Simulation summary

non-crystalline Ga$_2$O$_3$, Ga atom (neighbours O at 1.81, 1.84 and 1.87 Å; H at 1.60 Å; nearest metal Ga at 3.04 Å; 1.6 Å from the defect) at an O vacancy holding two H (charge +2; as one H on metal and a hydroxyl; the missing O was bonded to 3 Ga; nearest metals Ga at 1.8 Å, Ga at 1.9 Å, Ga at 2.3 Å, Ga at 3.0 Å and Ga at 3.7 Å) / LAK on r²SCAN geometries (remark: such values missed their lab check; a learned potential made the glass) / nuclear quadrupole coupling constant C_Q of ⁷¹Ga: -14.4 MHz / quadrupolar asymmetry: 0.35